crystal  symmetry  functional  magnetic moment per atom [Bohr magnetons per atom]
PbPd<sub>2</sub>Sb  #187  r2SCAN  0.00
TlAg<sub>2</sub>Lu<sub>2</sub>  #127  r2SCAN  0.00